First-principles data

Si2ON2 (Cmc21), Cr on Si's site / DFT (r2SCAN) / local moment on the Cr atom (charge -4, in its PAW sphere) 3.08 μB
tetragonal PbTiO3 (P4mm), Cr_i / DFT (r2SCAN) (remark: a lower state may be missing) / local moment on the Cr atom (charge +4, in its PAW sphere) 1.79 μB / local moment on the Cr atom (charge +3, in its PAW sphere) 2.56 μB / local moment on the Cr atom (charge +2, in its PAW sphere) 2.99 μB